DFT results

gaseous Cr(Me-amd)3, Me-amd: N,N'-dimethylacetamidinato
functional: PBE0-D3(BJ)
closest Cr-N separation between the central atom and its ligands: 2.035 Å
max. Cr-N bond length (central atom to ligand): 2.038 Å
IAO atomic charge at the Cr center: 1.35 e
net atomic charge of the central chromium atom by Bader partitioning: 1.78 e